[HSE06@PBE] trigonal ordered W₀.₅Mo₀.₅S₁.₂₅Se₀.₇₅ (P3m1), neutral S vacancy (site 4 of 5), 36-atom cell: calculated widest gap in the density of states around EF = 0.819 eV, calculated energy of the lowest unoccupied state relative to the highest occupied state = 0.819 eV
[PBE+D3(BJ)] trigonal TiPt₂S₂Se₄ (P3m1), neutral Ti vacancy, 36-atom cell: D(E) averaged from about 0.4 eV below to about 0.4 eV above EF = 0.290 states/eV per atom